Formula & System & Method & Remark & out-of-plane IR intensity per cell [km/mol] \\
\hline
OH-terminated α-cristobalite SiO$_{2}$(101) with 4.9 single Si-OH groups per nm² & band of the antisymmetric Si-O stretch of O bonded to La and two Si (one mode per cell) at the reacting site after the step La-O-H* + Hf(NMe2)4 → La-O-Hf(NMe2)3* + HNMe2 (earlier: LaCp3 binds at O-H and loses Cp as CpH, then H2O replaces the grafted group's Cp with OH, releasing CpH (twice)), in-plane cell area of 1.6 nm² & PBEsol & not checked against measurements; another conformer than in r2SCAN+rVV10; other bonds also changed, which the equation doesn't show; the product may have lower forms & 250 \\